InTi2I6 in C2, #5
functional: r2SCAN+U+rVV10
effective valence band density of states (300 K): 5.7e+20 cm^-3
VB1–VB2 splitting in the spin channel of the VBM: 0.01 eV
E_VBM − E_VBM(opposite spin): 0.24 eV

Rh4Ge3Sb in Pm, #6
functional: r2SCAN
enthalpy of formation: -0.6 eV per atom

LuNiGe in Pnma, #62
functional: r2SCAN
Re(ε) at 633 nm: 3.1
imaginary part of the relative permittivity at 633 nm: 18

CoRh3Ir4 in C2/m, #12
functional: r2SCAN
Co 3d partial density of states at the Fermi level per eV per Co atom: 0.99
Rh 4d partial density of states at the Fermi level per eV per Rh atom: 0.99
Ir 5d partial density of states at the Fermi level per eV per Ir atom: 0.92

C30H34 in P-1, #2
functional: r2SCAN+rVV10
average QTAIM atomic volume of C: 9.6 Å3
average QTAIM atomic volume of H: 6.9 Å3

AlP3 in R-3m, #166
functional: r2SCAN
incompressibility: 74 GPa

Th2CCl3 in C2/m
functional: r2SCAN+rVV10 shifted to the HSE06 gap
RI at 589 nm (vibration direction 20° from a): 1.40
refractive index along the b axis at 589 nm: 2.64
refractive index (589 nm, 48° from c): 2.37

Tl2AgSnTe4 in C2, #5
functional: r2SCAN+rVV10
shortest Ag–Te distance: 2.78 Å
shortest Sn–Te distance: 2.78 Å
shortest Tl–Te distance: 3.14 Å

C13H13ClCuN2O2 in P-1
functional: r2SCAN+rVV10
C 2p orbital occupancy per atom: 2.7
normalized first moment of the occupied C 2p projected density of states about the VBM: -5.36 eV
O 2p orbital occupancy per atom: 4.7
normalized first moment of the occupied O 2p projected density of states about the VBM: -3.87 eV
Cl 3p orbital occupancy per atom: 5.6
normalized first moment of the occupied Cl 3p projected density of states about the VBM: -1.97 eV

BiMnO4 in I41md
functional: r2SCAN+U
density of electronic states at εF: 0.11 per eV per atom

CaAgCu2F8 in I-4, #82
functional: r2SCAN
total magnetic moment per atom: 0.1 μ_B/atom

Y3Au2Al9 in Immm, #71
functional: r2SCAN
Y 4d partial density of states at the Fermi level per eV per Y atom: 0.49
Au 5d partial density of states at the Fermi level per eV per Au atom: 0.061
Al 3p partial density of states at the Fermi level per eV per Al atom: 0.13

Ti2PdCu2 in P4/nmm
functional: r2SCAN
unscreened Drude ħω_p: 3.16 eV
lowest bare plasma energy over all polarisations: 1.17 eV
lowest volume plasmon energy Ep: 13.11 eV
solar absorptivity of the opaque material: 46 %
T_lum (film thickness 10 nm): 24 %
hyperbolic bandwidth: 0.00 eV

FeRh6B3 in Cm
functional: r2SCAN
average QTAIM atomic volume of Fe: 9.6 Å3
average QTAIM atomic volume of Rh: 14.1 Å3
average QTAIM atomic volume of B: 6.7 Å3

Pd2Pt3Ag in P-3m1, #164
functional: r2SCAN
magnetization: 0.18 T
spin polarization of the density of states at the Fermi level: -41 %

GdErO2Br2 in P4mm, #99
functional: r2SCAN+rVV10
atomic volume: 20 Å³/atom